crystal, symmetry, method, density of states within about 0.2 eV of the Fermi level [states/eV per atom]
ScLaZn6, "P4/mmm, tetragonal", WC, 0.357